First-principles data

- WMn2 [#227], titanium-on-manganese substitution (Ti_Mn), 1 out of 16: r2SCAN+rVV10 substitution energy 0.21 eV
- D022 VPd3 [I4/mmm], (100) surface, 3.8 Å film: MEAM (force field) (remark: not the ground state) surface energy γ 2.16 J/m^2
- ZrVO4 [P2/c], neutral O vacancy (3-fold site), 24-atom cell: HSE06 (remark: doubtful) computed width of the largest electronic gap close to E_F 2.110 eV
- CrMnAl2 [P4mm], (110) surface, 4.1 Å film: HSEsol (remark: doubtful: it includes the strain energy of another functional's geometry) surface energy γ 0.84 J/m^2
- Pt2ZnGa2 [#127], (100) face, film thickness 3.5 Å: HISS computed band-gap energy 0.00 eV
- BaPd2Ga [#59]: r2SCAN E_form -0.74 eV atom⁻¹
- ScCuOS [#166], (11-20) face, film thickness 9.0 Å: PBEsol EA 3.73 eV
- ordered Ba0.5Sr0.5Al [#63], (100) face, film thickness 9.0 Å: PBEsol work function Φ 2.97 eV